Compound & System & Functional & Remark & Result \\
\hline
thermal ALD of Rh on Rh(111) using RhF$_6$ followed by AlH$_3$(N(CH$_3$)$_3$) & doses: 10 Pa for 2 s then 100 Pa for 10 s, with 5 s purges & a mean-field microkinetic model on optB88-vdW//rev-vdW-DF2 (worse than guessing on published processes) & this model missed its lab check; no growth of Rh, with solid AlF3 favoured; that may be false, as this functional puts deposition too far uphill; the co-reactant alone keeps depositing its own metal & net Rh loading per cycle at T = 100 °C 0.00 atoms/nm²; net Rh loading per cycle at T = 200 °C 0.00 atoms/nm² \\
thermal ALD of RhSi on Si-terminated MnP-type RhSi(011) (axes b < a < c) from Rh(Me-amd)(CO)2, then SiH3N(CH3)2 & doses: 10 Pa for 2 s then 100 Pa for 10 s, with 5 s purges, Me-amd: N,N'-dimethylacetamidinate & a mean-field microkinetic model on r²SCAN+rVV10//rev-vdW-DF2 (worse than guessing on published processes) & this model missed its lab check; growth from the precursor alone may be false; the precursor already loosens a ligand as it lands; the model has no sink for the precursor's carbon, so any that stays limits growth; no growth of RhSi, with solid Si3N4 favoured; that may be false, as this functional puts deposition too far uphill & net Rh loading per cycle at T = 100 °C 0.00 atoms/nm²; net Si loading per cycle at T = 100 °C 0.00 atoms/nm² \\